* LiScAgGa (I-4m2): PBEsol highest Gamma-point phonon wavenumber of the calculated cell 387.2 cm⁻¹